{"compound": "monoclinic TiSiO4", "space_group": "P2, no. 3", "method": "GGA-PBE", "lattice parameter a [angstrom]": 5.502, "b lattice parameter [angstrom]": 5.968, "c-axis length [angstrom]": 9.288}
{"compound": "monoclinic MoRuCoPtSi8", "space_group": "P2/m, no. 10", "method": "r²SCAN", "remark": "doubtful: it includes the strain energy of another functional's geometry", "heat of formation [eV atom⁻¹]": -0.2}
{"compound": "PbI2", "system": "nanosheet", "method": "r2SCAN+rVV10", "conduction band minimum below the vacuum level [eV]": 3.7}
{"compound": "trigonal S", "space_group": "P3_121, no. 152", "system": "Br substitutional, 1 out of 27", "method": "AM05", "remark": "doubtful: it includes the strain energy of another functional's geometry", "ΔE_sub [eV]": 0.8}
{"compound": "Ga2SeS", "space_group": "R3m", "system": "sheet, 2 layers", "method": "PBE+D3(BJ)", "remark": "doubtful", "conduction band minimum below the vacuum level [eV]": 4.3}
{"compound": "monoclinic In5GaAs6(010) slab", "space_group": "Cm, no. 8", "system": "6.5 Å slab", "method": "r²SCAN", "theoretical Eg^dir [eV]": 1.019}
{"compound": "orthorhombic Cd3Se2Te", "space_group": "Cmc2_1, no. 36", "system": "neutral Te vacancy defect, 36-atom supercell, referenced to the pure elements", "method": "PET-OMAD-S (machine-learned potential)", "formation enthalpy [eV]": 2.5}
{"compound": "orthorhombic Si4CGe3", "space_group": "Amm2, no. 38", "system": "neutral interstitial H atom, 32-atom supercell, referenced to the pure elements", "method": "DFT-LDA", "remark": "doubtful: it includes the strain energy of another functional's geometry", "formation enthalpy [eV]": -1.3}